Simulation summary

When LiEuScTe3 in Cmcm is calculated with r2SCAN+rVV10, the formation energy is -1.53 eV/atom.
We ran r2SCAN on CaMn3O6 in R3 and found that its formation energy is -2.32 eV/atom.
When Hf2Ni7Si5 in I4/mmm is calculated with r2SCAN, the formation energy is -0.62 eV/atom.
We ran r2SCAN+U on LiMn2O2(AsO4) in P-1 and found that its formation energy is -1.88 eV/atom.
We ran r2SCAN+rVV10 on Y8Ge3I8 in R-3m and found that its formation energy is -1.35 eV/atom.
When K2Pt3Ga in R-3m is calculated with rev-vdW-DF2, the formation energy is -0.32 eV/atom.
When Cr2RhPt5 in I4/mmm is calculated with PBE, the formation energy is -0.23 eV/atom.
We ran r2SCAN on MgHgF4 in Cmmm and found that its formation energy is -2.65 eV/atom.